DFT results

cadmium gallate (CdGa2O4) in R3m, No. 160, +1.5% shear deformation between [1-100] and [0001]
functional: DFT-PBEsol
average nearest-neighbor distance: 1.960 Å
distance from gallium to the closest atom in its first coordination shell: 1.846 Å
largest Ga–ligand distance in the first coordination shell: 2.069 Å